DFT results

L21 ScCu2Al
functional: LDA
average volume per atom: 13.9 A^3/atom

BAl2PAs2 (Immm, #71)
functional: HSE06
remark: without LO-TO splitting
highest-frequency Γ mode without LO–TO splitting: 368 1/cm

Na3SbS2Se2 (Fmm2)
functional: PBEsol
remark: doubtful
average electronic part of the relative permittivity: 5.642
n_∞ (orientational average): 2.375

BaTl2Te4 (Cccm, #66)
functional: rev-vdW-DF2
average DOS within approximately ±0.4 eV of the Fermi level: 0.194 states/eV per atom

Cd3S2Se (Immm), at 0.5 GPa
functional: PBEsol
average DOS within approximately ±0.2 eV of the Fermi level: 0.171 states/eV per atom

Mg3Sc4Cu (P4/mmm, #123)
functional: HSE06
ΔH_f: -0.10 eV atom⁻¹

Si3C (P-3m1, #164)
functional: PBEsol
average volume per atom: 14.5 A^3/atom

LaFCl2 (C2/c), on the lattice of TbFCl2
functional: HSE06
theoretical bandgap energy: 6.50 eV

SrZnSi (P6_3/mmc, #194)
functional: SCAN
ΔH_f: -0.49 eV atom⁻¹

AgBC4N4 (P-43m), +0.75% uniaxial strain along [111]
functional: r²SCAN
lowest optical-branch frequency at the BZ center (negative for an imaginary mode): 39.68 1/cm
average electronic part of the relative permittivity: 2.434
n_∞ (orientational average): 1.560
birefringence Δn (n_e − n_o): 0.006

TiTaNbAl (F-43m, #216), same cell size and shape as TiTaMoAl
functional: SCAN
average DOS within approximately ±0.2 eV of the Fermi level: 0.803 states/eV per atom
mean carrier speed at the Fermi energy: 3.256 10⁵ m/s

HfNb5Pd2 (Immm, #71)
functional: r2SCAN+SOC
average volume per atom: 17.5 A^3/atom